Calculated properties

At the r2SCAN with HSE06 band edges level, the Al$_{i}$ defect in C40 MoSi$_{2}$ (remark: a further charge may be stable; a lower state may be missing; this method missed its lab check) shows a q$_{min}$ (lowest stable charge state) of 0.00 e. According to DFT-HSE06, the Mo$_{i}$ defect in ferroelectric NbLiO$_{3}$ (space group R3c, No. 161) (remark: a lower state may be missing; a further charge may be stable; this method missed its lab check) has a q$_{min}$ (lowest stable charge state) of 0.00 e. According to DD-RSH-CAM, the Mn$_{Sn}$ defect in rutile SnO$_{2}$ (remark: this method missed its lab check) has a q$_{min}$ (lowest stable charge state) of -1 e. At the r2SCAN with HSE06 band edges level, the Ru$_{i}$ defect in monoclinic HfO$_{2}$ (space group P2$_{1}$/c, No. 14) (remark: a lower state may be missing) shows a q$_{min}$ (lowest stable charge state) of -2 e. At the DFT-HSE06 level, interstitial Si in h-BN (space group P63/mmc) (remark: a lower state may be missing; a charge may not be stable; this method missed its lab check) shows a q$_{min}$ (lowest stable charge state) of -3 e. At the DFT-HSE06 level, the Mo$_{i}$ defect in zinc-blende CdS (space group F-43m, No. 216) (remark: a lower state may be missing; a further charge may be stable; this method missed its lab check) shows a q$_{min}$ (lowest stable charge state) of 0.00 e. According to DD-RSH-CAM, the N$_{O}$ defect in monoclinic ZrO$_{2}$ (space group P2$_{1}$/c, No. 14) (at the 4e position, surrounded by 3 zirconium and 1 oxygen atoms averaging 2.21 Å away) (remark: a further charge may be stable; this method missed its lab check) has a q$_{min}$ (lowest stable charge state) of -1 e. At the DFT-HSE06 level, the P$_{i}$ defect in B3 AlAs (remark: a lower state may be missing; a further charge may be stable; this method missed its lab check) shows a q$_{min}$ (lowest stable charge state) of -1 e. According to DD-RSH-CAM, the Sn$_{Se}$ defect in gamma-InSe (space group R3m, No. 160) (3a site, CN = 3 (In), d$_{avg}$ = 2.65 Å) (remark: a further charge may be stable; a charge may not be stable) has a q$_{min}$ (lowest stable charge state) of -2 e. At the DFT-HSE06 level, the Cu$_{i}$ defect in wurtzite BeO (space group P6$_{3}$mc, No. 186) (remark: a lower state may be missing; the carriers may be the host's own; a further charge may be stable; this method missed its lab check) shows a q$_{min}$ (lowest stable charge state) of -1 e. At the DD-RSH-CAM level, the As$_{In}$ defect in zinc-blende InSb (remark: this method missed its lab check) shows a q$_{min}$ (lowest stable charge state) of 0.00 e. At the DFT-HSE06 level, the Ga$_{Bi}$ defect in ferroelectric Ta$_{2}$Bi$_{2}$SrO$_{9}$ (remark: a further charge may be stable; a charge may not be stable; a lower state may be missing) shows a q$_{min}$ (lowest stable charge state) of -2 e.